| Crystal | Symmetry | Case | expt. | Theory | Remark | Result |
|---|---|---|---|---|---|---|
| Cu4Pd4Pt (001) surface | I4/mmm | 7.4 Å film | - | PBEsol | - | surface energy σ 1.89 J/m2 |
| In8P3As5 | R3m | neutral In vacancy (site 5 of 8), 48-atom cell, from the pure elements | - | PBEsol | doubtful | defect formation energy 3.42 eV |
| thortveitite-type Ca2As2O7 (110) surface | - | 16.6 Å film | - | r2SCAN-L | doubtful: the cells may differ in a second way, such as a distortion that only some of them made, so their differences needn't come from the stated change | ionization energy 6.53 eV |
| Heusler Co2FeGe | Fm-3m | Ru_{Ge}, 1 in 8 | - | PBEsol+DMFT | - | max. long-lived d moment (PM state) 2.563 μB; largest instantaneous d-shell moment m_inst 2.764 μB |
| orthorhombic BaSi2 | Pnma | Pt substituting for Si (site 2 of 3), 1 in 16 | undoped BaSi2 (orthorhombic, BaSi2 type, Pnma): band gap = 1.3 eV (300 K, indirect; one of two listed values) | AM05 | - | calculated largest E_g near the Fermi energy 0.331 eV; calculated energy separation between the highest filled and lowest empty states 0.000 eV |
| In6Cu7 (10-11) surface | R-3m | 13.3 Å film | - | HSEsol | - | average DOS within approximately ±0.2 eV of the Fermi level 0.239 states/eV per atom |
| Al4Cu2Ti | R3m | - | - | EAM (force field) | without LO-TO splitting | highest Γ-point phonon frequency 289 1/cm |
| Cu5Pt4Co (100) surface | P-1 | 8.5 Å film | - | vdW-DF-C09 | doubtful: it includes the strain energy of another functional's geometry | surface energy σ 2.53 J/m2 |